Computed values

Mn substituting for Al at the coincidence interface of Al-terminated θ-CuAl2(001) with N-terminated WC-type TaN(0001), most stable site, one solute atom per 1.08 nm², matched at 3:15 surface cells, rotated by 15°, TaN strained by 0.1% and -3.7%
functional: r2SCAN
remark: an idealized interface, with no sites tried inside the TaN
shortest Mn-Cu distance from the solute: 2.52 Å
shortest Mn-Al distance from the solute: 2.57 Å
Bader charge of the Mn solute: -0.39 e
Hirshfeld magnetic moment of the Mn solute: 3.34 μB
Voronoi volume of the Mn solute: 15.0 Å³